Simulation summary

When manganese at the ruthenium position in MgLa4Ru in F-43m (substituted fraction x = 1/4) is calculated with r2SCAN, the substitution energy is 1.47 eV.

We ran MVS on the (110) rutile-type SiO2 surface (film thickness 8.9 Å) and found that its ionization energy is 8.26 eV. In experiments on SiO2 (amorphous), the ionisation energy is 9.4 eV.